Compound	Symmetry	System	Method	Average DOS within approximately ±0.4 eV of the Fermi level [states/eV per atom]
Cr2Ta2C3	P-1	W substituting for Ta, 1 in 10	r2SCAN	0.491